We ran r²SCAN on the tetragonal Ti2VCN2 (001) surface (I4/mmm, No. 139) and found that its work function Φ is 2.97 eV.

We ran r2SCAN+rVV10 on the cubic PtHgCd2 (111) surface (Fm-3m, No. 225) and found that its work function Φ is 4.38 eV.

We ran r²SCAN on the CsCl-type RhIn (211) surface (Pm-3m, No. 221) and found that its work function Φ is 4.50 eV.

We ran PBEsol on the orthorhombic HfTl (010) surface (Cmcm, No. 63) and found that its work function Φ is 4.60 eV.

When the orthorhombic Zr2Ni3Si5 (101) surface (Ibam, No. 72) (no spin) is calculated with r²SCAN, the work function Φ is 4.41 eV.

When the tetragonal Tl2Ba3O6 (101) surface (I4/mmm, No. 139) is calculated with r²SCAN, the work function Φ is 4.16 eV.

When the (010) surface of HfZn (Cmcm) is calculated with PBEsol, the work function Φ is 4.50 eV.

We ran r2SCAN+rVV10 on the orthorhombic Zr2S (801) surface (Pnma, No. 62) and found that its work function Φ is 3.70 eV.

We ran r²SCAN on the (11-1) surface of Pr2TiN3 (C2/c) and found that its work function Φ is 2.81 eV.

We ran r²SCAN on the (12-1) surface of Ag13Zn2 (P-1) and found that its work function Φ is 4.32 eV.

We ran r²SCAN on the monoclinic CaScHf3N5 (301) surface (C2/m, No. 12) and found that its work function Φ is 1.77 eV.

We ran r²SCAN on the orthorhombic Pt2Zn (013) surface (Pnma, No. 62) and found that its work function Φ is 5.20 eV.

We ran r²SCAN on the monoclinic V3O (010) surface (C2/m, No. 12) and found that its work function Φ is 3.99 eV.

When the monoclinic V8GaC4 (100) surface (C2/m, No. 12) is calculated with r2SCAN+rVV10, the work function Φ is 4.17 eV.

We ran r²SCAN on the trigonal Zr6C5As2 (0001) surface (P-3m1, No. 164) and found that its work function Φ is 5.88 eV.

We ran optB86b-vdW on the (111) surface of PbBi (Cmcm) and found that its work function Φ is 4.03 eV.

When the rhombohedral Hf12N13 (10-11) surface (R-3, No. 148) is calculated with PBEsol, the work function Φ is 2.91 eV.

We ran r²SCAN on the (10-11) surface of stumpflite (PtSb) and found that its work function Φ is 4.63 eV.

When the tetragonal TiPt5Si (113) surface (P4/mmm, No. 123) is calculated with r²SCAN, the work function Φ is 5.20 eV.

We ran r²SCAN on the (512) surface of Zr5Al13Ge2 (Immm) and found that its work function Φ is 4.06 eV.

When the monoclinic Ta7Ni18Pd3 (001) surface (P2_1/m, No. 11) (no spin) is calculated with r²SCAN, the work function Φ is 5.00 eV.

When the (0001) surface of Sc8Co12ZnSi3 (P-3m1) is calculated with r²SCAN, the work function Φ is 3.34 eV.

When the (01-14) surface of Ni3Ru2Al6 (P-3m1) (no spin) is calculated with r²SCAN, the work function Φ is 4.76 eV.

When the (11-20) surface of rhombohedral rhenium diboride (ReB2) (R-3m, No. 166) is calculated with r²SCAN, the work function Φ is 4.97 eV.